Computed values

Cu(100) surface, no adsorbates or surface termination groups, reaction Ti(NMe2)4 → Ti(NMe2)3* + NMe2* (dissociative adsorption), surface supercell of 1.01 nm² | RPBE//r2SCAN+rVV10 (remark: r2SCAN+rVV10 missed its lab check on barriers; crowded by its periodic images) | activation barrier (from the adsorbed state) 0.51 eV | transition-state energy (relative to the separated reactants) 2.24 eV | reverse barrier 0.13 eV | overall barrier (largest rise from any state to a later one) 2.24 eV